## B14As3P11(10-10) surface in P3m1
r²SCAN+rVV10 results
surface energy: 1.67 J/m2

## Cu2GeTe3 in Imm2, (010) surface
r2SCAN meta-GGA results
surface energy: 0.33 J/m2

## Pd2Cu10AgAu11(001) surface in P4/mmm
r2SCAN meta-GGA results
surface energy: 0.89 J/m2

## Y5Cu4Sb3(01-11) surface in P-3m1
r2SCAN meta-GGA results
remark: perhaps lowered by a distortion
surface energy: 1.10 J/m2

## CuPd(HCO3)(NO3)3 in P21, (101) surface
r²SCAN+U+rVV10 results
remark: perhaps lowered by a distortion
surface energy: 0.41 J/m2

## Hf2Cu2Ga3 in Cmcm, (041) surface
r2SCAN meta-GGA results
surface energy: 1.78 J/m2

## Bi2BeTa2O9 in Cc, (001) surface
r2SCAN meta-GGA results
surface energy: 1.07 J/m2

## Mo3NiB3 in Cmcm, (113) surface, no spin
r2SCAN meta-GGA results
surface energy: 3.12 J/m2

## cadmium chromium selenide spinel(311) surface
r2SCAN meta-GGA results
surface energy: 0.75 J/m2

## Pb3Ir2S3(11-20) surface in R-3
r²SCAN+rVV10 results
remark: may be polar
surface energy: 1.11 J/m2

## LiScZr11O23(100) surface in P1
r2SCAN meta-GGA results
remark: may be polar
surface energy: 1.27 J/m2

## Ti3Ru6AlGe2(132) surface in Immm
r2SCAN meta-GGA results
surface energy: 2.50 J/m2

## Cu2CdSn3S8(111) surface in P4332
r²SCAN+rVV10 results
remark: may be polar
surface energy: 0.62 J/m2

## Ba3Ca4H12Br2(10-11) surface in P-6
r2SCAN meta-GGA results
surface energy: 0.46 J/m2

## Li7GaNb8O16(10-13) surface in P-3m1
r2SCAN meta-GGA results
remark: perhaps lowered by a distortion
surface energy: 1.31 J/m2

## NiPdSb2 in P-3m1, (11-20) surface, no spin
r²SCAN+rVV10 results
surface energy: 1.12 J/m2

## Hf2Bi2N(001) surface in I4/mmm
vdW-DF-cx results
surface energy: 0.25 J/m2

## MoIr5Pt3(103) surface in Imm2
r2SCAN meta-GGA results
surface energy: 2.34 J/m2

## MgCdAs4 in F222, (317) surface
r2SCAN meta-GGA results
remark: may be polar
surface energy: 0.60 J/m2

## Sr3SbBr3(110) surface in Pm-3m
r2SCAN meta-GGA results
surface energy: 0.42 J/m2

## NiGa16Sn7O40(010) surface in Pmm2, spin polarisation off
r2SCAN meta-GGA results
surface energy: 1.03 J/m2

## calcium metagermanate garnet(101) surface
r2SCAN meta-GGA results
remark: may be polar
surface energy: 1.45 J/m2

## Pd5Tl3 in Pbcm, (011) surface
r2SCAN meta-GGA results
surface energy: 0.90 J/m2

## ThMo6Se8(21-31) surface in R-3
r2SCAN meta-GGA results
remark: perhaps lowered by a distortion
surface energy: 0.75 J/m2